Computed values

formula & space group & theory & net moment [μB/atom] \\
\hline
orthorhombic Co$_8$Pt$_{16}$BP$_3$ & Pmm2, orthorhombic & r2SCAN & 0.67 \\
rhombohedral Sc$_4$Rh$_3$Sn & R-3m, rhombohedral & r2SCAN & 0.00 \\
rhombohedral YHf$_2$ZrN$_4$ & R-3m, rhombohedral & r2SCAN & 0.00 \\
trigonal Rb$_2$Tl$_2$Hf$_5$O$_{12}$ & P-3, trigonal & r2SCAN+rVV10 & 0.00 \\